Calculated properties

zinc-blende SiC, I at the C position (I(C)), charge +3, defect conc. 1E20 cm-3, w/o free-carrier scattering by HSE06 (partly with r²SCAN force constants) + T-matrix and Boltzmann transport (remark: the same calculation in r2SCAN missed its lab check on dopants that give free carriers; the defect's scattering is probably a little low; from a small supercell, whose images affect the defect strongly) => mean phonon scattering rate at 2 THz due solely to defect-induced IFC changes 0.12 ns⁻¹, mean phonon scattering rate at 3 THz due solely to defect-induced IFC changes 0.67 ns⁻¹, mean phonon scattering rate at 4 THz due solely to defect-induced IFC changes 2.6 ns⁻¹, mean phonon scattering rate at 6 THz due solely to defect-induced IFC changes 34 ns⁻¹, mean phonon scattering rate at 8 THz due solely to defect-induced IFC changes 200 ns⁻¹, mean phonon scattering rate at 12 THz due solely to defect-induced IFC changes 110 ns⁻¹
gas-phase reaction SiHCl3 + HF → SiHFCl2 + HCl by transition-state theory on ωB97M(2)//PBE0-D3(BJ) (remark: not checked against measurements; the barrier from the reactants' complex may be much higher) => lg(k′/s⁻¹) at 200 °C and 100 Pa coreactant partial pressure, pseudo-first-order -9.7, lg(k′/s⁻¹) at 300 °C and 100 Pa coreactant partial pressure, pseudo-first-order -7.5, lg(k′/s⁻¹) at 400 °C and 100 Pa coreactant partial pressure, pseudo-first-order -5.9
O in-diffusion at Si-terminated Mo3Si(110), 1.5 O atoms per nm², from the lowest-energy adsorption site to the lowest-energy subsurface site at depth ≤ 2.15 Å by BEEF-vdW on rescaled rev-vdW-DF2 geometries (remark: not checked against measurements) => overall activation energy (no ZPE) 3.03 eV
an O vacancy with added H near the interface of amorphous HfO2 on amorphous In2O3, 6.5 Å into the amorphous In2O3 from interface 1 by HSE06 hybrid DFT (remark: one site in one model; one charge is only metastable; the glass itself may hold the carrier; the passivant doesn't stay bonded at the defect; a nearby site is lower; a lower state of another sort isn't counted; its depth differs with its charge; this method missed its lab check) => (+3/+1) charge transition level above the a-In2O3 VBM 2.76 eV
incorporated water (one molecule, as H2O or two hydroxyls) in amorphous In-Ga-Zn-O with [In]:[Ga]:[Zn] = 1:3:2, at a site beside a void where it rests at charge 0 as two hydroxyls, with O bonded to Zn at 2.09 Å, In at 2.27 Å, In at 2.31 Å, and O bonded to Ga at 2.00 Å, Ga at 2.05 Å by r2SCAN meta-GGA (remark: a learned potential made the glass; not checked against measurements, and a related check on crystals missed; one site in one model) => E(2 OH) − E(intact molecule) -0.17 eV
gas-phase reaction AgEt → Ag + Et by a collision-limit estimate on ωB97M-V//PBE0-D3(BJ) (remark: not checked against measurements) => upper-bound log10 k(p→∞) at 200 °C, with k in s⁻¹ -1.0, upper-bound log10 k(p→∞) at 300 °C, with k in s⁻¹ 2.1, upper-bound log10 k(p→∞) at 400 °C, with k in s⁻¹ 4.2
reaction NiCl* → Ni* + Cl* on Ni-terminated δ-Ni2Si(100) (axes b < a < c) by rev-vdW-DF2 => Ni-Cl bond length in the transition state (breaking bond) 3.02 Å, transition-state imaginary-mode wavenumber with immobile slab atoms, sign dropped 32 cm^-1, total net Bader charge of the adsorbed species in the TS geometry -0.53 e, ZPE correction to the forward barrier -0.01 eV
CHCHCCHCH* + O* → CHCHCCHC* + OH* on Ni(111) by harmonic transition-state theory on r²SCAN+rVV10//rev-vdW-DF2 (remark: the same calculation in rev-vdW-DF2 missed its lab check on barriers) => log₁₀(k1/s⁻¹), forward step, per site with θ = 1 for each adsorbed reactant, T = 200 °C -1.0, log₁₀(k1/s⁻¹), forward step, per site with θ = 1 for each adsorbed reactant, T = 300 °C 1.5, log₁₀(k1/s⁻¹), forward step, per site with θ = 1 for each adsorbed reactant, T = 400 °C 3.3, log₁₀(k_−1/s⁻¹), reverse step, per site with θ = 1 for each reacting adsorbate, T = 300 °C 2.8
the gas-phase reaction Co(CO)2(NO)(N2) → Co(CO)2(NO) + N2 by a collision-limit estimate on ωB97M(2)//PBE0-D3(BJ) (remark: not checked against measurements; the functionals disagree widely) => upper-bound log10 k(p→∞) at 200 °C, with k in s⁻¹ 4.7, upper-bound log10 k(p→∞) at 300 °C, with k in s⁻¹ 6.9, upper-bound log10 k(p→∞) at 400 °C, with k in s⁻¹ 8.5
bare Si(100), with buckled dimers (p(2×2)), SiHCl3 adsorbed, 1.18 nm² cell by r²SCAN+rVV10 => minimum interatomic distance between Cl of the adsorbed molecule and Si of the substrate surface 3.05 Å
Al ad-cluster of 4 atoms on Ti(0001), putative global minimum, unreacted with the surface by r²SCAN+rVV10 (remark: this method missed its lab check; a larger cell may hold a lower, longer shape; the slab's magnetism may be an artefact) => energy per atom to break the cluster up completely into isolated adatoms on the surface 0.34 eV, energy cost of splitting off one atom as an isolated adatom 0.56 eV, energy per metal atom referenced to the bulk phase of the metal -0.26 eV, Eb/n relative to isolated gas-phase atoms (positive = bound) 4.00 eV, energy to split into supported clusters of 2 and 2 atoms 0.69 eV
bare bixbyite In2O3(111) surface, reaction In* + 3 HCl(g) + N2H4(g) → In vacancy holding 3 H + InCl3(N2H4)(g) at a top In atom (originally bonded to 5 O), periodic surface cell, 1.78 nm² in area by rev-vdW-DF2//r²SCAN+rVV10 (remark: not checked against measurements; the last uptake includes an O atom's return to its site) => ΔE_rxn per atom removed (overall reaction) -2.50 eV
polar orthorhombic (Pca21) HfO2 with Sc on 6.25% of the cation sites and W on 3.12% of the cation sites, stress-free, one quasi-random Hf29Sc2WO64 cell, single domain, axis 1 the long one and 3 along the polarization as counted from fluorite by r2SCAN meta-GGA (remark: not checked against measurements) => piezoelectric charge constant d33 -1.6 pm/V, piezoelectric charge constant d31 -5.0 pm/V, piezoelectric charge constant d32 -1.7 pm/V, piezoelectric charge constant d15 -4.0 pm/V, piezoelectric charge constant d24 6.6 pm/V, effective piezoelectric coefficient d33,f of a clamped film along c -3.42 pm/V
gas-phase dissociative ionization e⁻ + Mo(NtBu)2(NH2) → Mo(NtBu)(NH2)⁺ + NtBu + 2 e⁻ by PBE0-D3(BJ)//ωB97X-D3(BJ) (remark: not checked against measurements) => thermochemical onset at 0 K 11.10 eV
Ti-site-substituted SrTiO3 in the perovskite structure (1 Zr per 4 f.u.), epitaxial (110) film, -2% in-plane biaxial strain, P1 symmetry by r²SCAN+rVV10 (remark: not checked against measurements; for one orientation of the dopants) => effective coordination number (ECN) of zirconium 6, maximum displacement d_max of Zr from its ideal site 0.02 Å, mean bond distance around Ti 1.940 Å, minimum bond length around Ti 1.883 Å, effective coordination number (ECN) of titanium 5.8, maximum displacement d_max of Ti from its ideal site 0.11 Å
cyclo[CH(SiI3)CHCHCHCH] on the (111) face of C54 TiSi2, Si-terminated by detailed balance with unit sticking on optB88-vdW//rev-vdW-DF2 (remark: the same calculation in rev-vdW-DF2 missed its lab check on binding energies) => lg(k_des/s⁻¹) at T = 200 °C 8.4, lg(k_des/s⁻¹) at T = 300 °C 10.4, lg(k_des/s⁻¹) at T = 400 °C 11.7
polar o-phase of HfO2 (space group Pca2_1) doped with Mo at 6.25% of cation sites and charge-balanced by vacancies on 3.12% of cation sites, cell and ions relaxed to zero stress, single Hf29Mo2O64 SQS cell, single-domain state, 1 along the long axis, 3 along P measured from the fluorite phase by r2SCAN meta-GGA (remark: not checked against measurements) => piezoelectric stress constant e33 -1.92 C/m², piezoelectric stress constant e31 -3.46 C/m², piezoelectric stress constant e32 -2.32 C/m², piezoelectric stress constant e15 -0.48 C/m², piezoelectric stress constant e24 0.41 C/m²
gaseous TaOI, name: iodooxotantalum by binary-encounter-Bethe (BEB) theory on Hartree-Fock orbitals with an ωB97M-V threshold (remark: not checked against measurements; Hartree-Fock's electronic state may differ from DFT's; a ground state's spin is unsure) => total electron-impact ionization cross section Q_ion(50 eV) 10.9 Å², total electron-impact ionization cross section Q_ion(70 eV) 11.0 Å², total electron-impact ionization cross section Q_ion(100 eV) 10.4 Å², total electron-impact ionization cross section Q_ion(200 eV) 8.01 Å², total electron-impact ionization cross section Q_ion(500 eV) 4.62 Å², total electron-impact ionization cross section Q_ion(1000 eV) 2.79 Å²
amorphous SiO2 with a methylated surface, used as a model of SiOCH, having 2.8 Si-CH3 and 1.4 OH per square nanometer, tricarbonyl(trimethylenemethane)ruthenium adsorbed on a full inhibitor layer of octylphosphonic acid (bound by OctPO3H2 + OH* → PC8H18O3* + H2O; 0.7 per nm²), 1.45 nm² of surface per supercell by ωB97M-V//r²SCAN+rVV10 (remark: not checked against measurements; one patch of a glass that a learned potential made; the slab may have a lower form) => energy change on adsorption of the intact molecule (negative if bound) -0.70 eV
O-adsorbed Cu(111) (θ = 1.5 O/nm², initially adsorbate-free surface), removal of one surface atom as Cu(g), periodic surface cell, 0.66 nm² in area by RPBE//r²SCAN+rVV10 (remark: not checked against measurements; an upper bound) => ΔE_removal at the most favorable site found, with any ligands drawn from the surface 4.08 eV
the reaction SiHN(CH3)2* → N(CH3)2* + SiH* on Si-terminated ZrSi2(021) (axes c < a < b) by rev-vdW-DF2 (remark: not checked against measurements) => reaction energy with each species adsorbed separately -0.82 eV
amorphous HfO2 with 6.7×10¹⁴ OH/cm², reaction [C2H5O]* + Ru(tmm)(CO)3 → [C2H5O]Ru(tmm)(CO)2* + CO (Ru(tmm)(CO)3 = tricarbonyl(trimethylenemethane)ruthenium) at a full inhibitor layer of ethanol (bound by EtOH + OH* → C2H5O* + H2O; 5.9 per nm²), less one molecule per cell,, 1.19 nm² of surface per supercell by ωB97M-V//r²SCAN+rVV10 (remark: not checked against measurements; one patch of a glass that a learned potential made) => ΔE, separated reactants → adsorbed products 1.26 eV, E(separated products) − E(separated reactants) 1.66 eV
the reaction CH3CH* → CH3* + CH* on Al-terminated θ-CuAl2(001) by RPBE//rev-vdW-DF2 => forward barrier Ea,fwd, referenced to the adsorbed reactant 1.66 eV
W on Ga's site near the interface of amorphous HfO2 on amorphous InGa3Zn2O8, 4.0 Å into the amorphous InGa3Zn2O8 from interface 1 by r2SCAN meta-GGA (remark: one site in one model; one charge is only metastable; the glass itself may hold the carrier; includes a wider rearrangement of the stack; the same calculation in HSE06 missed its lab check) => (+3/+2) charge transition level above the a-InGa3Zn2O8 VBM 2.28 eV
an isolated pair of neutral Cr and Mn atoms, lowest electronic state found, head-on collision, by centre-of-mass energy by scalar-relativistic Hartree-Fock (remark: not checked against measurements) => minimum approach distance at an energy of 3000 eV 0.3458 Å
Co monomer on Mo(110) with a quarter of the first-layer atoms replaced by Ni by RPBE (remark: not checked against measurements; the added element's arrangement is assumed) => hopping barrier along the easiest diffusion direction 0.547 eV, exchange diffusion barrier with a surface atom 0.873 eV
GeCl2(NH2) + Cl⁺ + 2e⁻ channel in the electron ionization of gas-phase GeCl3(NH2) by ωB97M-V//ωB97X-D3(BJ) (remark: not checked against measurements) => thermochemical onset at 0 K 16.84 eV
wurtzite ZnO(0001) surface hydroxylated with 5.6 OH/nm² at bridging sites, reaction OH* + BuSH → SBu* + H2O (BuSH = butanethiol), lateral cell area 1.08 nm², under 10 Pa of gas by transition-state theory on optB88-vdW//r²SCAN+rVV10 (remark: r2SCAN+rVV10 missed its lab check on sticking probabilities; an upper limit; no saddle was found; the polar slab has an unscreened field; with estimated vibrations) => log10 of the reaction probability per impingement at T = 250 °C 0.0
clean TiN(100) surface, reaction [C4H10O3Si]H* + Ru(EtCp)2 → [C4H10O3Si]Ru(EtCp)* + EtCpH (Ru(EtCp)2 = bis(ethylcyclopentadienyl)ruthenium) at a full inhibitor layer of butyltrihydroxysilane (bound by Si(nBu)(OH)3 → SiC4H11O3* + ½ H2; 5.6 per nm²), less one molecule per cell,, lateral cell area 1.78 nm², under 10 Pa of gas by transition-state theory on optB88-vdW//r²SCAN+rVV10 (remark: not checked against measurements; from a constrained structure, not a true saddle; with estimated vibrations) => activation energy of the reaction from the adsorbed state, from the local Arrhenius slope at 250 °C 5.94 eV, base-10 logarithm of the unimolecular rate constant from the adsorbed state in s⁻¹ at 250 °C -43.7, log10 of the reaction probability per impingement at T = 250 °C -54.7
gaseous HfH(vinyl)3, name: hydridotrivinylhafnium by ωB97M-V//ωB97X-D3(BJ) => ΔE_relax (cation, neutral geometry → rearranged cation geometry) -3.28 eV
amorphous InZnO_x (In/Zn = 1/1), In atom (bonded to 5 O and 1 H; to 6 O without the defect; 2.36 Å from the defect) at an O vacancy holding two H (charge +2; as one H on metal and a hydroxyl; the missing O was bonded to 4 In; nearest metals In at 2.0 Å, In at 2.1 Å, In at 2.4 Å, In at 2.6 Å and In at 3.5 Å) by r2SCAN meta-GGA (remark: not checked against measurements; a learned potential made the glass; without the cell's charged background, about 0.2 eV higher per unit of positive charge; with the core hole its sign may differ) => initial-state indium 1s core-electron binding energy minus its mean value in the film without defects -0.41 eV, initial-state ΔBE(In 1s) vs. the same atom without the defect 0.42 eV
hydroxylated α-Al2O3(0001) with a bridging OH density of 15.3 nm⁻², band of the O-H stretch of OH bonded to two Al (5 modes per cell) at the reacting site after the step O-H* + HfI4 → O-HfI3* + HI, computational cell 1.4 nm² in area by r²SCAN+rVV10 (remark: the product may have lower forms) => mean bond distance of the stretching bonds 0.962 Å, longitudinal interatomic force constant (Cartesian IFC) of the bond 48.8 eV/Å²